crystal & symmetry & system & theory & remark & result \\
\hline
Mg8La & I4/mmm & (110) surface, 20.3 Å film & HSEsol & - & E_vac − E_F 3.37 eV \\
Pb4SnSe5 & Immm & - & r²SCAN & doubtful & conduction-band effective mass 0.13 mₑ \\
Cu8Sn & I4/mmm & (001) surface, 5.6 Å film & HSE & doubtful & E_vac − E_F 4.25 eV \\
zinc-blende LiCl & - & neutral Cl vacancy, 54-atom cell & GGA-PBEsol & - & M_tot per cell 1 Bohr magnetons; maximum site-projected spin moment 0.038 Bohr magnetons \\
CaCdV2O7 & C2 & - & GGA-PBEsol & - & ε(0) 11.3 \\
ordered Ga0.2Al0.8As0.4Sb0.6 & Cm & (010) surface, 8.4 Å film & r²SCAN & - & electron affinity χ 4.04 eV \\
cristobalite-type GeO2 & P41212 & (100) surface, 5.0 Å film & r²SCAN & - & electron affinity χ 4.41 eV \\
LaZn5Ga7 & C2 & neutral Ga vacancy (next to 5 Ga, 2 La and 5 Zn), 26-atom cell & HSE & - & near-Fermi-level density of states (DOS, window half-width ≈ 0.4 eV) 0.287 states/eV per atom \\